Calculated properties

HSE06 predicts that tetragonal barium peroxide (I4/mmm) has a high-frequency dielectric constant of 3.21.